{"compound": "FeAs2O7", "space_group": "C2", "method": "r2SCAN+U", "remark": "the magnetic order is undecided", "magnetic moment [μB per atom]": 0.40}
{"compound": "Cs5(O2)F5", "space_group": "Cmmm", "method": "HSE06+D3", "magnetic moment [μB per atom]": 0.17}
{"compound": "OsWO2Cl6", "space_group": "Pc", "method": "r2SCAN+rVV10", "magnetic moment [μB per atom]": 0.00}
{"compound": "Na5Au13", "space_group": "R3m", "method": "r2SCAN", "magnetic moment [μB per atom]": 0.00}